Q: What does r2SCAN on HSE06 geometries give for Ag_Si in diamond cubic Si (space group Fd-3m) (charge -2, spin 1/2, about C1 symmetry, nucleus: Si with 4 Si at 2.34 to 2.37 Å, 5.92 Å from the atom with the most spin)?
A: The net spin within the atom's Voronoi cell is 0.023 electrons.

Task: estimate the RPBE on r2SCAN+rVV10 geometries result for one Sn atom on free-standing nanoporous graphene with a pore made by removing one carbon hexagon, its 6 rim atoms replaced by O (remark: the same calculation in r2SCAN+rVV10 missed its lab check).
Answer: binding strength at the deepest site, measured from the isolated atom (positive if bound) -0.12 eV and most favorable site energy, adatom on the perfect sheet as reference 0.09 eV

Q: What does RPBE give for silicon dangling bond with two Si neighbors and one O neighbor, near the interface between Si(001) and Al2O3 (0.6 Å into the Si from interface 1, the upper (001) face of Si against Al2O3, total charge 0, reaction: Si• + H2 → Si-H + H) (remark: one path at one site in one model; the released atom ends up bonded, not free; may include a change elsewhere in the stack; the same calculation in HSE06 missed its lab check)?
A: The energy of the reaction-path starting point relative to the neutral dangling bond and H2 at infinite separation is 0.46 eV, the saddle-point energy relative to the neutral dangling bond and H2 at infinite separation is 1.21 eV and the energy of the separated products relative to the separated reactants is 1.40 eV.

Q: What does HSE06-D3(BJ)//r2SCAN+rVV10 with a ωB97M-V cluster correction give for the reaction CH3* → CH2* + H* (decomposition of an adsorbed fragment; the group's H moves to a surface C atom that is two bonds from its site) at two neighbouring top atoms (C-CH3 and bare C) on otherwise H-covered diamond(111) (0.88 nm² cell) (remark: not checked against measurements)?
A: The reaction energy is -0.01 eV.

Task: estimate the PBE0-D3(BJ)/SMD//B3LYP-D4 result for the reaction in which HF cleaves the Hf–N bond of Hf(OH)3-NH2, a model fragment of an oxidised hafnium nitride surface, in an aqueous medium (3 further explicit waters, etchant at 1 mol/L, a path on which the metal first binds the new group) (remark: this method missed its lab check; the change with temperature is unreliable; the metal has fewer neighbors than in many solids, so may react far more easily than its film; the metal may hold too few waters; ωB97M-V's barriers on metals are below measured ones).
Answer: log10(k_Eyring/s⁻¹) per bond at 80 °C with 1 mol/L etchant 4.7

Task: estimate the rev-vdW-DF2 result for an adlayer of NH on Ni-terminated δ-Ni2Si(100) (axes b < a < c) (1.05 nm² cell) (remark: not checked against measurements).
Answer: ΔE_f per adsorbate at 1.0 nm^-2 vs. NH3(g) and H2(g), mean 0.09 eV, ΔE_f per adsorbate at 3.8 nm^-2 vs. NH3(g) and H2(g), mean 0.18 eV, ΔE_f per adsorbate at 5.7 nm^-2 vs. NH3(g) and H2(g), mean 0.20 eV and ΔE_f per adsorbate at 7.6 nm^-2 vs. NH3(g) and H2(g), mean 0.27 eV

Q: What does PBEsol give for randomly placed Ru atoms on Si sites in Ru2Si (space group Pnma) (6.2 per 100 lattice sites, or 19% of the Si sites)?
A: The root mean square deviation (RMSD) of atomic positions from the lattice sites is 0.10 Å and the largest principal strain against the perfect crystal at equal volume (in any cell, uncertain by up to 2 points) is 1.1 %.

Task: estimate the r2SCAN result for an O atom (bonded to 1 In, 1 Ga and 2 Zn; 3.95 Å from the defect) at an O vacancy holding one H (charge -1; as H on metal; the missing O was bonded to 2 Ga and 1 Zn; nearest metals Zn at 1.7 Å, Ga at 1.8 Å, Ga at 2.6 Å, Zn at 2.9 Å and In at 3.2 Å) in a-In–Ga–Zn–O with cation ratio In:Ga:Zn = 2:1:2 (remark: such values missed their lab check; a learned potential made the glass; it may ionize in a larger cell; metals trap two of the electrons, and in HSE06 such forms are almost never as stable as charge +1; includes a lasting rearrangement of the glass).
Answer: ¹⁷O quadrupole coupling C_Q (eQV_zz/h) 3.74 MHz and quadrupole asymmetry parameter η 0.30

Q: What does transition-state theory on r2SCAN on r2SCAN+rVV10 geometries give for one CO2 molecule in amorphous SiOC (9 at.% C, no H, modeled as Si42C10O64) (remark: not checked against measurements; the glass is a bond-switching model; for the intact gas, which may also react with the glass; uncertain by an order of magnitude or more; a real film may be far more permeable; in some cells one of the path's saddles is unconfirmed, so the barrier may be too low)?
A: The log10 of the permeability coefficient in mol/(m·s·Pa) at infinite dilution and 200 °C, median over 5 simulation cells is -23.2, the log10 of the permeability coefficient in mol/(m·s·Pa) at infinite dilution and 400 °C, median over 5 simulation cells is -20.8 and the log10 of the permeability coefficient in mol/(m·s·Pa) at infinite dilution and 900 °C, median over 5 simulation cells is -18.3.

Task: estimate the B2GP-PLYP-D3(BJ)//ωB97X-D3(BJ) result for the gas-phase dissociative electron attachment e⁻ + Zr(NMe2)3 → Zr(NMe2)2 + NMe2⁻ (remark: not checked against measurements; a ground state's spin is unsure).
Answer: 0 K thermochemical limit for the reaction 3.55 eV

Q: What does r2SCAN-D4//ωB97X-D3(BJ) give for the dissociative attachment process e + Nb(SiH3)Cl4 → Cl + Nb(SiH3)Cl3⁻ in the gas phase (remark: not checked against measurements)?
A: The 0 K thermochemical limit for the reaction is 0.97 eV.

Q: What does HSE06 on r2SCAN geometries give for a Zn atom (bonded to 4 O; 3.61 Å from the defect) at interstitial H (charge -1; as H on metal; nearest metals Zn at 1.6 Å, Zn at 1.8 Å, Zn at 1.9 Å, Zn at 3.3 Å and Zn at 3.4 Å) in amorphous gallium-zinc oxide (1:5 Ga:Zn) (remark: such values missed their lab check; a learned potential made the glass; usually not the lowest form at this charge)?
A: The ⁶⁷Zn C_Q is 16.5 MHz.

Q: What does RPBE on rev-vdW-DF2 geometries give for one Re atom on suspended single-layer 1H-TaS2 with two vertically aligned S vacancies, one per face (remark: the same calculation in r2SCAN+rVV10 missed its lab check; a second code binds it more weakly)?
A: The binding strength at the deepest site, measured from the isolated atom (positive if bound) is 5.70 eV and the transition-state energy relative to the isolated atom, for passage through the sheet is -3.11 eV.

Q: What does LDA give for Zn-substituted polar orthorhombic HfO2 with Zn on 9.38% of cation sites and 4.69% of the O sites vacant to compensate it (stress-free, one quasi-random Hf29Zn3O61 cell) (remark: not checked against measurements)?
A: The orientationally averaged ε_∞ is 5.07.

Q: What does PBEsol ΔSCF on r2SCAN+rVV10 geometries give for a C atom (bonded to 3 H and C; one of 2 alike) of intact adsorbed ZnEt2 on pristine C54 TiSi2(001) (coverage 0.64 per nm²) (remark: not checked against measurements; the thin slab distorts; the surface is metastable, as it has a lower form)?
A: The shift in carbon 1s binding energy from that of C bonded to 3 H and C in diethylzinc (DEZ) vapor, once the pre-adsorption surface work function is added is -1.63 eV.

Q: What does DD-RSH-CAM give for Cu on Si's site in 3C-SiC (space group F-43m)?
A: The d_NN(Cu–C) at q = +1 is 2.02 Å, the off-center distance of the Cu dopant, charge state +1 is 0.02 Å, the d_NN(Cu–C) at q = 0 is 2.02 Å, the off-center distance of the Cu dopant, charge state 0 is 0.01 Å, the d_NN(Cu–C) at q = -1 is 1.98 Å and the off-center distance of the Cu dopant, charge state -1 is 0.11 Å.

Task: estimate the LDA result for layered hexagonal (held flat) AlN with B on 4.17% of the cation sites (clamped to the wurtzite phase's (0001) plane at +2% biaxial strain, one quasi-random Al46B2N48 cell) (remark: not checked against measurements).
Answer: a-axis lattice constant 3.128 Å and unit-cell dimension along the c axis 4.317 Å

Task: estimate the r2SCAN+rVV10//rev-vdW-DF2 result for COH adsorbed on Si/Ti-terminated Ti5Si3(0001) (remark: the same calculation in rev-vdW-DF2 missed its lab check; run without spin, with rev-vdW-DF2's change with spin added; the program warned about an electronic state).
Answer: ΔE_form with CH4, H2O and H2 gases as the energy reference 0.99 eV

Q: What does r2SCAN-D4//ωB97X-D3(BJ) give for gaseous Bi(NMe2) (name: (dimethylamido)bismuth) (remark: not checked against measurements; a ground state's spin is unsure)?
A: The vertical ionisation energy (VIE) is 6.87 eV, the adiabatic IP is 6.83 eV, the vertical EA is 0.85 eV and the EA_adiab is 1.02 eV.

Task: estimate the r2SCAN result for an In atom (bonded to 5 O; to 6 O without the defect; 2.33 Å from the defect) at an O vacancy (charge 0; the missing O was bonded to 3 In and 1 Zn; nearest metals In at 1.2 Å, Zn at 2.1 Å, In at 2.3 Å, In at 3.1 Å and In at 3.2 Å) in amorphous indium-zinc oxide (1:2 In:Zn) (remark: such values missed their lab check, which had only other elements; a learned potential made the glass; the structure isn't a minimum in HSE06).
Answer: quadrupole coupling constant C_Q of ¹¹⁵In -230 MHz and quadrupole asymmetry parameter η 0.73

Q: What does scalar-relativistic Hartree-Fock give for an isolated pair of neutral Be and Rb atoms (lowest electronic state found, relative to the separate atoms) (remark: not checked against measurements)?
A: The interaction potential at an internuclear distance of 2.4 Å is 1.539 eV, the interaction potential at an internuclear distance of 2.6 Å is 1.054 eV, the interaction potential at an internuclear distance of 2.8 Å is 0.678 eV and the interaction potential at an internuclear distance of 3 Å is 0.378 eV.

Task: estimate the HSE06 on r2SCAN geometries result for a Zn atom (bonded to 4 O; 3.40 Å from the defect) at interstitial H (charge -1; as H on metal; nearest metals In at 1.9 Å, In at 2.0 Å, In at 2.7 Å, Zn at 2.9 Å and In at 3.2 Å) in a-In–Ga–Zn–O with cation ratio In:Ga:Zn = 3:1:1 (remark: such values missed their lab check; a learned potential made the glass; usually not the lowest form at this charge; includes a lasting rearrangement of the glass).
Answer: ⁶⁷Zn C_Q 32.5 MHz

Task: estimate the scalar-relativistic r2SCAN result for the Ti + Nb system (two neutral atoms in free space) (lowest electronic state found, spin-unrestricted).
Answer: difference between the numbers of majority- and minority-spin electrons at 1.2 Å 1, difference between the numbers of majority- and minority-spin electrons at 1.3 Å 1, difference between the numbers of majority- and minority-spin electrons at 1.4 Å 1, difference between the numbers of majority- and minority-spin electrons at 1.5 Å 1, difference between the numbers of majority- and minority-spin electrons at 1.8 Å 3 and difference between the numbers of majority- and minority-spin electrons at 2 Å 3

Q: What does PBEsol on rescaled r2SCAN geometries give for a free-standing (100) slab, 0.22 nm thick, of Co1 Si1 (space group P213) (4 atomic layers, both faces Co/Si-terminated and cut 0.87 Å above the next Co/Si layer) (remark: this method missed its lab check on elements' work functions; the relaxation wasn't fully converged)?
A: The electron work function is 5.11 eV.

Q: What does CCSD(T)//PBE0-D3(BJ) give for the gas-phase reaction SnF4 → SnF3 + F?
A: The bond dissociation enthalpy, ΔH_298 is 450.0 kJ mol⁻¹.

Q: What does B2GP-PLYP-D3(BJ)//ωB97X-D3(BJ) give for the gas-phase dissociation Bi(OMe)2 → Bi(OMe) + OCH3 (remark: not checked against measurements)?
A: The dissociation energy at 0 K is 2.24 eV.

Q: What does CCSD(T)//ωB97X-D3(BJ) give for the dissociative attachment process e + GeF3 → F⁻ + GeF2 in the gas phase (remark: not checked against measurements)?
A: The 0 K thermochemical limit for the reaction is -0.48 eV.

Q: What does HSE06 give for interstitial Co in ZrO2 (space group Pca21) (remark: a lower state may be missing; a charge may not be stable; a further charge may be stable; the carriers may be the host's own; this method missed its lab check)?
A: The q_max (stable charge states) is 4 e.

Task: estimate the CCSD(T)//ωB97X-D3(BJ) result for the gas-phase dissociative ionization e⁻ + CH2=CMeCOOMe → CH3OCO⁺ + CH3CCH2 + 2 e⁻ (parent molecule: methyl methacrylate).
Answer: 0 K thermochemical limit for the reaction 11.75 eV

Q: What does PBE0-D3(BJ)//ωB97X-D3(BJ) give for the gas-phase dissociative electron attachment e⁻ + In(MeCp)Me → InMe + MeCp⁻ (remark: not checked against measurements)?
A: The 0 K thermochemical limit for the reaction is -0.43 eV.

Q: What does ωB97X-D3(BJ) give for gaseous NFCl⁺ (singlet, cation of: chlorofluoronitrogen)?
A: The harmonic wavenumber of normal mode 1 of 3 in order of increasing frequency is 533 cm⁻¹, the harmonic wavenumber of normal mode 2 of 3 in order of increasing frequency is 989 cm⁻¹ and the harmonic wavenumber of normal mode 3 of 3 in order of increasing frequency is 1216 cm⁻¹.

Q: What does r2SCAN give for an O vacancy occupied by a single H atom in amorphous In-Ga-Zn-O (In:Ga:Zn = 2:1:3) (charge -1, with H bonded to Ga at 1.55 Å, Zn at 1.97 Å, and 2.46 Å from the nearest O) (remark: a learned potential made the glass; this method's wavenumbers just missed their lab check)?
A: The frequency of the highest harmonic H mode is 1985 cm⁻¹ and the net atomic charge of H from Bader analysis is -0.42 e.